RPBE gives the (101) surface of CaIn (I4/mmm) a RPBE-calculated hydrogen adsorption energy ΔE_H* of -0.20 eV, a RPBE adsorption energy of CH3 of 0.59 eV and a RPBE ΔΔE_ads (H − CH3) of -0.79 eV.
RPBE predicts that orthorhombic Ir5Pd(131) (No. 65) has a RPBE-calculated hydrogen adsorption energy ΔE_H* of -0.39 eV, a RPBE adsorption energy of OH of 0.59 eV and a RPBE ΔΔE_ads (H − OH) of -0.98 eV.